DFT results

Mg₃Y₃Ir₂Al [P31m] by vdW-DF3-opt2 -> density of states within about 0.4 eV of the Fermi level 0.617 states/eV per atom
Ti₅Pt₃ [P6₃/mcm], neutral vacancy on the Ti sublattice (V_Ti) (15-fold site), 32-atom supercell by GGA-PBEsol -> density of states within about 0.4 eV of the Fermi level 1.165 states/eV per atom
Ga3AlP3As [Pm] by PET-OMAD-S (machine-learned potential) -> volume 20.8 Å³/atom
TiPtSi₂ [Pmn2₁], (100)-oriented surface, slab thickness = 6.0 Å by r2SCAN meta-GGA (remark: doubtful: the reference from which the result counts may be unsound) -> surface energy 1.18 J/m2
SrIr₂SnSb [P4/nmm] by HSE06 hybrid DFT (remark: doubtful: it includes the strain energy of another functional's geometry) -> formation energy -0.59 eV/atom
YZn₂Ge₂ [Cmcm], (001)-oriented surface, slab thickness = 7.9 Å by r2SCAN meta-GGA -> work function 4.02 eV
Y₃AlSe₂ [Immm] by PET-MAD-S 1.6 (machine-learned potential) -> lowest optical phonon at the zone centre (negative if imaginary) 89.64 cm⁻¹
InAl₄BP₆ [Cm] by GGA-PBEsol -> mean electron effective mass 0.29 m_e